DFT results

| crystal | symmetry | case | functional | remark | result |
|---|---|---|---|---|---|
| K2TiO3 | Cmcm | (311) surface | r2SCAN+rVV10 | - | surface formation energy 0.67 J/m2 |
| Ba<sub>5</sub>Re<sub>3</sub>O<sub>15</sub>I | P6<sub>3</sub>cm | - | r2SCAN+rVV10 | - | net magnetic moment μ 0.00 μB/atom |
| (001) HfTiAs surface | Pnma | - | DFT-r2SCAN | - | work function 3.96 eV |
| 2H-BaNiO3 | P63/mmc | (10-10) surface | PET-MAD, on structures that it relaxed and DFT didn't | on (10−10), O next to Ba, H to O | ΔE‡(H<sub>2</sub>O* dissociation, MLIP//MLIP) 0.77 eV; MLIP transition-state energy for H<sub>2</sub>O dissociation on MLIP-relaxed structures -0.23 eV; dissociative adsorption energy of H<sub>2</sub>O with fragments on neighboring sites, relaxed and evaluated with a machine-learned potential -0.27 eV |